r2SCAN+rVV10 run on Np2PaK2Se6 (C2/m, No. 12) finished: sizes of spin moments (with spin-orbit coupling, Pa) = 0.87 μB, sizes of spin moments (with spin-orbit coupling, Np) = 3.55 μB, net spin moment (with spin-orbit coupling) = 0.93 μB per formula unit
r²SCAN run on Ir6MnTi5 (Immm, No. 71) finished: sizes of spin moments (with spin-orbit coupling, Mn) = 3.80 μB
r²SCAN run on IrRh2Fe (Cm, No. 8) finished: sizes of spin moments (with spin-orbit coupling, Fe) = 3.26 μB
r²SCAN run on Au2Pd2Fe (I4/mmm, No. 139) finished: sizes of spin moments (with spin-orbit coupling, Fe) = 3.41 μB, sizes of spin moments (with spin-orbit coupling, Pd) = 0.27 μB
r2SCAN+U run on PuScNa2O6 (R-3, No. 148) finished: sizes of spin moments (with spin-orbit coupling, Pu) = 1.12 μB
r²SCAN run on Al2Pt9Rh (P4/mmm, No. 123) finished: sizes of spin moments (with spin-orbit coupling, Rh) = 0.80 μB, net spin moment (with spin-orbit coupling) = 1.79 μB per formula unit
r2SCAN+rVV10 run on CsCl-type thorium monoantimonide finished: sizes of spin moments (with spin-orbit coupling, Th) = 0.33 μB, net spin moment (with spin-orbit coupling) = 0.68 μB per formula unit
r²SCAN run on AlWRu2 (Fm-3m, No. 225) finished: sizes of spin moments (with spin-orbit coupling, Ru) = 0.21 μB, net spin moment (with spin-orbit coupling) = 0.45 μB per formula unit